At the DFT (PBEsol) level, YTaO4 (space group P21) shows a mean distance from Ta to its 7 nearest neighbours of 2.058 Å.

At the MACE-MPA-0 (machine-learned potential) level, zinc cadmium oxide (ZnCd3O4) (space group #221) shows a shear modulus (Hill average) of 47.41 GPa, a Young's modulus (Hill average) of 126.9 GPa, a Poisson's ratio (Hill average) of 0.339, a longitudinal speed of sound in a polycrystal of 5.078 km/s, a transverse speed of sound in a polycrystal of 2.508 km/s and an elastic Debye temperature of 357.9 K.

According to revTPSS, a neutral In vacancy in In2AlAs3 (space group I-4m2) (30-atom cell, from the pure elements) (remark: doubtful: it includes the strain energy of another functional's geometry) has a defect formation energy of 3.22 eV.

According to DFT (PBEsol), Zn4S3Se(0 1 0) (space group #8) (7.7 Å film) has an ionization energy of 6.08 eV.

At the revPBE level, neutral F at an interstitial site (F_{i}) in B3 zinc oxide (32-atom cell, Zn-rich) (remark: doubtful: it includes the strain energy of another functional's geometry) shows a defect formation energy of 0.65 eV.

At the DFT (PBE) level, a (110) slab of intermetallic Zr2PtCu (about 9 Å thick, with Ag for the outermost Cu) shows a computed band gap of 0.00 eV.

According to PBE+D3, BiSb3SSe5 (space group #8) (remark: doubtful: the gap is so narrow that the bands may be inverted) has a mean electron mass of 0.14 m_e.

According to DFT (PBEsol), MgCdO2 (space group P4/mmm) has an elastic Debye temperature of 501.6 K.

At the r2SCAN meta-GGA level, a sheet of NiTe (space group R-3m) (1 layer) (remark: doubtful: it includes the strain energy of another functional's geometry) shows an energy of formation of -0.14 eV/atom.

At the MACE-MPA-0 (machine-learned potential) level, polar orthorhombic zirconia(1 0 0) (5.3 Å film) shows a surface energy of 0.91 J/m2. When ZrO2 (monoclinic, P21/c) is measured, the mean surface energy is 3.4 J/m² (surface enthalpy, anhydrous surface, averaged over facets, calorimetry on nanoparticles).

At the PBE+D3(BJ) level, a 2D slab of SnSSe (space group #8) (1 layer) (remark: doubtful) shows an electron affinity of 5.13 eV.

At the HSE06 hybrid DFT level, Cd3S2Se(11-20) (space group #156) (6.4 Å film) shows an ionization energy of 6.42 eV.